First-principles data

Ca₂AgSb [Fm3̄m] by r2SCAN+rVV10 → plasma frequency 0.64 eV, rms Fermi velocity 4.11 ×10⁵ m/s, resistivity times mean free path 608 ×10⁻¹⁶ Ω m²
YNi₃ZnB [P6/mmm] by r2SCAN → absorption of a small sphere in water (400 to 700 nm) 20 μm²/μm³, absorption of a small sphere in water (700 to 1350 nm) 5.3 μm²/μm³
K2AuSbCl6 [P1] by r2SCAN+rVV10 → mean Bader basin volume (K) 22.2 Å³, mean Bader basin volume (Au) 30.4 Å³, mean Bader basin volume (Sb) 19.0 Å³, mean Bader basin volume (Cl) 33.5 Å³
Ag₂In₈Ga₃ [Cmmm] by r2SCAN → volume 24.0 Å³/atom
Na3Ag3CoCl8 [R-3m] by r2SCAN+U → energy above hull 12 meV/atom, density 3.59 g/cm³
K₂Sc₂PuS₆ [C2/m] by r2SCAN+rVV10 → sizes of spin moments (with spin-orbit coupling, Pu) 3.75 μB, net spin moment (with spin-orbit coupling) 3.86 μB per formula unit
Na₃CrZr₂S₆ [C2/m] by r2SCAN → field gradient Vzz (Cr) 7.58 ×10²¹ V/m², field gradient's asymmetry (Cr) 0.21, quadrupole coupling size (Cr) 27.5 MHz, highest NQR line (Cr) 13.8 MHz, field gradient Vzz (Zr) -2.77 ×10²¹ V/m², field gradient's asymmetry (Zr) 0.37
Sr₂CuReO₆ [C2/m] by r2SCAN → electron effective mass 1.50 m_e
Cd4Al6O12Se [I-43m] by r2SCAN shifted to the HSE06 gap → refractive index at long wavelengths 1.75, electronic permittivity 3.06, refractive index at 589 nm 1.79, Abbe number 28, onset of direct absorption at 1 per μm 4.12 eV, calculated onset above band gap 0.04 eV
SrCa2Fe6As6 [C2/m] by r2SCAN → states at the Fermi level 0.10 per eV per atom
Mg₃NbRh₄ [Pmmm] by r2SCAN → shear modulus 70.2 GPa, Young's modulus 181 GPa, Poisson ratio 0.29, density 7.91 g/cm³, hydrostatic bulk modulus 143 GPa, universal anisotropy index 0.10
Tl₂CoBr₄ [P2₁/m] by r2SCAN+U+rVV10 → electrons per atom (filled shells, Tl 6s) 2.0, band centre from the valence band top (filled shells, Tl 6s) -3.45 eV, electrons per atom (filled shells, Tl 6p) 0.8, electrons per atom (filled shells, Co 3d) 7.3, band centre from the valence band top (filled shells, Co 3d) -3.30 eV, electrons per atom (filled shells, Br 4p) 5.4
Pd3Au5 [Cmmm] by r2SCAN → reflectance (450 nm) 51 %, reflectance (550 nm) 54 %, reflectance (633 nm) 59 %, reflectance (650 nm) 60 %
Y₂HfSi₂ [P4/mbm] by r2SCAN → volume 21.9 Å³/atom
Nb₁₂In₃Si [Pmmm] by r2SCAN → field gradient Vzz (Si) -1.41 ×10²¹ V/m², field gradient's asymmetry (Si) 0.39
Ca₂Ni₃AlGe₄ [P4̄m2] by r2SCAN → plasma frequency 4.84 eV, rms Fermi velocity 6.12 ×10⁵ m/s, resistivity times mean free path 13.1 ×10⁻¹⁶ Ω m², lowest plasma frequency 3.80 eV, highest plasma frequency 5.29 eV, resistivity times mean free path along best axis 11.2 ×10⁻¹⁶ Ω m²